Calculated properties

ZnLa₂O₄ (space group Cmce) was studied in r2SCAN, where its magnetic moment per atom equals 0.00 μB per atom.
Sc₅Ge₃ (space group P6₃/mcm) was studied in r2SCAN, where its E_f equals -0.92 eV/atom.
Within r2SCAN, the (20-1) facet of InMg₈ (space group C2/m) is found to have a work function φ of 3.71 eV.
AlCd₄Y₅ (space group P4/mmm) was studied in r2SCAN, where its density equals 5.98 g/cc, its formation energy with respect to competing phases equals 7 meV/atom, its atomization energy per atom equals 3.25 eV/atom and its DOS(EF) equals 0.72 per eV per atom.
Within r2SCAN+rVV10, the (10-1) surface of KTa2Se4 (space group Pm) is found to have a surface formation energy of 0.39 J/m².
Within r2SCAN+rVV10, the (10-1) facet of W₅Ta₁₁ (space group Pm) is found to have a surface formation energy of 3.17 J/m².
BiScCa (space group P4/nmm) (wavelength: 633, thickness: 10) was studied in r2SCAN, where its minimum principal-axis plasma energy ħω_p,min equals 0.16 eV, its ratio of the second-largest to the largest principal plasma energy equals 1, its reflectivity at 633 nm equals 36 %, its quasi-static Q_LSPR (−ε1/ε2) at 633 nm equals 0.00, its lightness in CIE L*a*b* colour space equals 64 and its a* equals 5.
HgCs₂SbBr₆ (space group Fm-3m) was studied in r2SCAN+rVV10, where its density equals 4.84 g/cc, its formation energy with respect to competing phases equals 60 meV/atom, its atomization energy per atom equals 2.59 eV/atom and its DOS(EF) equals 0.20 per eV per atom.